Calculated properties

crystal; space group; theory; result
MoVB₄; P6/mmm; HSEsol+SOC; computed band gap Eg 0.00 eV
Ga₃AlAs₂Sb₂; Pmm2; DFT-PBEsol; ΔHf -0.20 eV atom⁻¹